DFT results

According to r2SCAN, CdTe grown at 500 °C (anion share 0.1) with As at a doping level of 10^17.6 cm⁻³ (remark: in holes, at the solubility limit) has a log10 of the doping limit per cm³ of 18.90. At the r2SCAN+rVV10 level, Cs₂I₆LiSc (P-3m1) shows an energy of formation of -1.61 eV per atom. When InP3Sr3 (Pnma) is measured, the density is 4.06 g/cm³ (orthorhombic, X-ray density). At the DFT-r2SCAN level, InP₃Sr₃ (Pnma) shows a density of 4.01 g/cm³ and a cohesive energy of 3.72 eV/atom. At the PET-MAD, on structures that it relaxed and DFT didn't level, the (001) surface plane of Mn₂Si₂Y (I4/mmm) (remark: on the Y side of (001), nearest to Si) shows a barrier to splitting gaseous N2 by a learned potential, which relaxed the structures of 0.01 eV, a barrier to splitting adsorbed N2 by a learned potential, which relaxed the structures of 0.87 eV, a transition-state energy for splitting N2 by a learned potential, which relaxed the structures of 0.01 eV and an energy of N2's fragments side by side by a learned potential, which relaxed the structures of 0.01 eV.